Simulation summary

With r²SCAN, we obtain for a neutral S vacancy (site 4 of 5) in Zn6S5Se (space group No. 6) (24-atom host supercell) a calculated widest band gap in the vicinity of the Fermi level of 1.762 eV and a calculated occupied-unoccupied gap of 1.762 eV. With GGA-PBEsol, we obtain for a neutral Sn-on-Ge antisite (site 1 of 5) in SnGe5Si8 (space group R3m) (42-atom cell) an average DOS within approximately ±0.4 eV of the Fermi level of 0.107 states/eV per atom. With sX-LDA, we obtain for AuNaC2 (space group No. 187) a calculated band-gap energy of 2.76 eV. Calculations on Ca3SiO (space group No. 74) with mBJ yield a harmonic average of the effective mass of holes over crystal directions of 0.152 mₑ. Calculations on Cl at the C position in CV2 (space group No. 164) (sublattice concentration 1/9) with r²SCAN+SOC (remark: doubtful) yield a ΔE_sub of 3.01 eV. With SOGGA11, we obtain for In at the Zr position (15-fold site) in Mn5Si3-type Zr5Si3 (sublattice concentration 1/20) an average DOS within approximately ±0.4 eV of the Fermi level of 0.562 states/eV per atom. Calculations on a neutral Si vacancy in TaNbSi2P2 (space group P4mm) (24-atom cell, from the pure elements) with PET-MAD-S 1.6 (machine-learned potential) yield an energy of formation of 1.46 eV. With MS-PBEl, we obtain for a neutral W-on-Al antisite (site 1 of 2) in AlWN2 (space group No. 156) (32-atom host supercell) an average DOS within approximately ±0.4 eV of the Fermi level of 0.231 states/eV per atom. Calculations on Ti2Ni2GeSi (space group Pmc21) with r²SCAN+rVV10 yield a volume per atom of 13.2 Å³ per atom. Calculations on a neutral O vacancy (site 2 of 2) in LaBa5O6 (space group No. 12) (36-atom cell, chemical potentials of the pure elements) with BEEF-vdW (remark: doubtful: it includes the strain energy of another functional's geometry) yield an energy of formation of 6.54 eV. Calculations on the (110) Ga4Rh5Fe surface (space group No. 123) (6.3 Å thick layer) with HSEsol (remark: doubtful: it includes the strain energy of another functional's geometry) yield a specific surface energy of 1.86 J/m². With r²SCAN, we obtain for a neutral Cd vacancy (next to 2 S and 2 Se) in Zn2Cd3S3Se2 (space group No. 44) (30-atom cell, chemical potentials of the pure elements) an energy of formation of 3.49 eV. Calculations on TaFeGe (space group P-62m) with HSE yield an average DOS within approximately ±0.2 eV of the Fermi level of 0.452 states/eV per atom. With GGA-PBEsol, we obtain for the (110) CrSr2BaF8 surface (space group No. 2) (7.1 Å thick layer) a calculated band-gap energy of 2.03 eV. With HSE, we obtain for a neutral B-on-Ir antisite in Ir3HfB4 (space group No. 176) (32-atom cell, chemical potentials of the pure elements) (remark: doubtful: it includes the strain energy of another functional's geometry) an energy of formation of 3.19 eV. Calculations on Ni5SiSe2 (space group No. 139) with r²SCAN+rVV10 yield a volume per atom of 13.9 Å³ per atom.